compound  case  method  remark  ratio of free-electron concentration to dopant concentration
P6_3mc InN with a substitutional Ge_In concentration of 8.9×10²⁰ cm⁻³ (2.78% of In sites)  periodic array of neutral dopants, at the undoped r2SCAN lattice, no spin-orbit coupling  LAK on r2SCAN geometries  not checked against measurements  1
In-site-doped InN (P63mc, [Ge]/([Ge]+[In]) = 6.25%, N_Ge = 2.0×10²¹ cm⁻³)  periodic array of neutral dopants, at the undoped r2SCAN lattice, no spin-orbit coupling  r2SCAN  not checked against measurements  1
I-doped ZnTe (F-43m, 5.6×10²⁰ cm⁻³, 3.12% of Te sites substituted)  periodic array of neutral dopants, at the undoped r2SCAN+rVV10 lattice, no spin-orbit coupling  LAK on r2SCAN geometries  not checked against measurements  1
rutile GeO2:Sb (P42/mnm) with Sb_Ge on 2.08% of Ge sites, 7.5×10²⁰ cm⁻³  periodic array of neutral dopants, at the undoped r2SCAN lattice, no spin-orbit coupling  r2SCAN  not checked against measurements  1
I-doped ZnSe (F-43m, 6.9×10²⁰ cm⁻³, 3.12% of Se sites substituted)  periodic array of neutral dopants, at the undoped r2SCAN lattice, no spin-orbit coupling  TASK on r2SCAN geometries  not checked against measurements  1
InGaZnO4:Hf (R3m) at a doping concentration of 4.9×10²⁰ cm⁻³ (4% of In replaced)  crystal with Ga and Zn in separate layers, periodic array of neutral dopants, at the undoped r2SCAN lattice, site symmetry 3m, no spin-orbit coupling  r2SCAN  not checked against measurements; another form is close in energy, and other methods may prefer it  1